Computed values

| Compound | Space group | System | Theory | Remark | Result |
|---|---|---|---|---|---|
| perovskite SrTiO3 with 1 Ba for Sr in 4 formula units | - | (111) film at -2% biaxial strain, space group Pm | HSE06 on r2SCAN+rVV10 geometries | not checked against measurements; for one orientation of the dopants | computed VBM–CBM gap 3.38 eV |
| SiO2/Si(111) interface | - | Si dangling bond (backed by three Si, a centre of the Pb family) (charge +1; 1.2 Å into the Si from the interface; nearest its centre are Si at 0.0 Å, Si at 2.3 Å and Si at 2.3 Å) in a stack | PBEsol on HSE06 geometries | atoms' shifts narrowly missed their lab check; one small model of the interface | Si 2p ΔBE due to the defect (initial state, single atom, r = 0.0 Å from the defect centre) 1.35 eV; initial-state contribution to the defect-induced Si 2p binding-energy shift ΔEB, averaged over 3 atoms at a distance of 2.3 Å from the defect center 0.58 eV; Si 2p ΔBE due to the defect (initial state, single atom, r = 3.4 Å from the defect centre) 0.47 eV; initial-state contribution to the defect-induced Si 2p binding-energy shift ΔEB, averaged over 2 atoms at a distance of 3.5 Å from the defect center 0.46 eV; Si 2p ΔBE due to the defect (initial state, single atom, r = 3.8 Å from the defect centre) 0.37 eV; initial-state contribution to the defect-induced Si 2p binding-energy shift ΔEB, averaged over 4 atoms at a distance of 3.9 Å from the defect center 0.38 eV |
| the gas-phase dissociation FeCl2(CO)3 → FeCl2(CO)2 + CO | - | - | ωB97M-V//ωB97X-D3(BJ) | not checked against measurements; a ground state's spin is unsure | BDE at 0 K 0.17 eV |
| low-density amorphous InGaZnO4 (4.75 g/cm³) | - | In atom (bonded to 6 O at 2.05 to 2.33 Å), quenched sample no. 1, free of defects | LAK on r2SCAN geometries | such values missed their lab check, which had only other elements; a learned potential made the glass | ¹¹⁵In NMR quadrupolar coupling parameter C_Q -240 MHz |
| amorphous indium gallium oxide with an atomic In:Ga ratio of 3:1 | - | O atom (bonded to 2 In and 1 Ga; 2.89 Å from the defect) (the higher in shift of 2 such) at an O vacancy holding one H (charge -1; as H on metal; the missing O was bonded to 1 In and 2 Ga; nearest metals Ga at 1.8 Å, In at 2.0 Å, Ga at 2.7 Å, Ga at 3.0 Å and Ga at 3.5 Å) | r2SCAN | not checked against measurements; a learned potential made the glass; it may ionize in a larger cell; metals trap two of the electrons, and in HSE06 such forms are almost never as stable as charge +1; without the cell's charged background, about 0.2 eV higher per unit of positive charge; with the core hole its sign may differ | initial-state contribution to the O 1s binding energy shift from the average over O atoms in the defect-free film -0.42 eV; change in the atom's initial-state O 1s binding energy on introducing the defect -0.15 eV |
| monoclinic Ga2O3 | - | Te_{O}, 4-fold Ga-coordinated O site, mean distance 2.01 Å, total magnetic moment 0 μB for q = +6 and 1 μB for q = +5, metastable configuration for q = +5 | r2SCAN + one-dimensional multiphonon theory with HSE06 coupling | it has rearranged away from the named sites; the same atoms are lower as another defect; one charge is never the lowest (negative U); an unsure charge correction; from an extrapolated curve; such values missed their lab check badly, and real capture can be far faster | electron capture cross section by direct multiphonon emission at 300 K for the defect in charge state +6 5.2e-14 cm² |
| MoSi2 | I4/mmm | C11b structure, under a constant hydrostatic pressure of 4 GPa, in tension along [001], other stresses relaxed, stress and strain counted from the hydrostatic state | PBEsol | not checked against measurements; in r2SCAN an instability sets in before the peak | theoretical tensile strength, taken at the first true-stress peak 39.6 GPa; engineering strain corresponding to the ideal tensile strength 20 % |
| gaseous CHCl2Br⁻ | - | doublet, in loosely held pieces, anion of: bromodichloromethane | ωB97X-D3(BJ) | - | unpaired spin population on each chlorine from Hirshfeld analysis 0.15; Hirshfeld spin population on the Br atom 0.00 |
| Bi diffusion in the fcc Cu matrix, away from grain boundaries | - | - | PBEsol | the same calculation in r2SCAN missed its lab check | activation energy for diffusion (including any defect formation energy) 1.56 eV |
| initially clean a-Al2O3 after O → 2 Cl exchange at 2.7 O sites per nm² | - | reaction O(surface) + 2 HCl(g) → 2 Cl(surface) + H2O(g), simulation cell with a 1.11 nm² cross-section parallel to the surface | rev-vdW-DF2//r2SCAN+rVV10 | not checked against measurements; a rebuilt layer, which a real surface needn't reach; one patch of a glass that a learned potential made | average ΔE of reaction over the coverage range from zero to the present coverage -1.40 eV; mean energy of reaction for raising the coverage from 0.9 per nm² to this value -1.07 eV |
| rutile O2Ti | - | Au_{Ti} | G₀W₀@r2SCAN + r2SCAN relaxation energies | spin-orbit coupling matters here, and is left out; less sure for a partly filled d or f shell; a charge may not be stable; the host's gap is unsure; not converged with the cell's size; not checked against measurements | (-1/-2) CTL above the VBM 2.10 eV; (-2/-3) CTL above the VBM 2.32 eV |
| the aqueous oxidation of the Ge-Si bond of Ge(SiH3)(OH)2-SiH3 (a cluster model of SiGe) by HO2⁻ | - | 1 further explicit water, etchant at 1 mol/L, multistep oxidation | ωB97M-V/C-PCM//B3LYP-D4 | this method missed its lab check; no saddle was found, so a constrained structure stands in for it; with so few waters the separated reactants lie too high, so the etchant seems too reactive | ΔG‡(TS2) with respect to the separated reactants for Ge–Si bond scission at 25 °C -26.8 kJ mol⁻¹ |
| the aqueous cleavage of the Si-O bond of Si-OH at a corner of the cage Si4O6, whose other corners bear H (a cluster model of SiO2) by H3PO4 | - | 3 further explicit waters, etchant at 1 mol/L, associative path | ωB97M-V/SMD//B3LYP-D4 | this method missed its lab check; in ωB97M-V/SMD it lies below a neighboring minimum, so is no barrier from that side | G(TS1) − G(separated reactants) for Si–O formation at 25 °C 34.2 kJ mol⁻¹ |
| clean (100) surface of germanium with p(2×2) ordering of buckled dimers | - | Cl atom (in Cl3Hf; bonded to Hf; Cl-Hf 2.29 Å) of the adsorbed product of the step HfCl4 → HfCl3* + Cl*, adsorbed at an areal density of 0.78/nm² | HSE06 ΔSCF on r2SCAN+rVV10 geometries | not checked against measurements; the product may have lower forms; less sure, as electrons probably drifted into a level that the hole pulls down | ΔBE(Cl 2p3/2) vs. Cl bonded to Hf in HfCl4(g) -2.18 eV |
| Al3Ru2 | I4/mmm, No. 139 | Cu_{Al}, aluminum site at Wyckoff position 4e | r2SCAN + defect scattering theory | not checked against measurements | isotropic average of the dilute-limit defect resistivity per at.% 17.2 μΩ cm per at.%; residual resistivity increase per at.% of defects along [100], dilute limit 5.65 μΩ cm per at.%; residual resistivity increase per at.% of defects along [001], dilute limit 40.2 μΩ cm per at.% |
| gas-phase reaction Rh(acac)(C2H4)2 → Rh(acac)(C2H4) + C2H4 | - | acac: acetylacetonato | ωB97M-V//PBE0-D3(BJ) | not checked against measurements | bond dissociation enthalpy (BDE) at 298 K 163.0 kJ mol⁻¹; ΔGr at 298 K and 1 bar 109 kJ mol⁻¹; ΔGr at 500 K and 1 bar 72 kJ mol⁻¹; ΔGr at 700 K and 1 bar 36 kJ mol⁻¹ |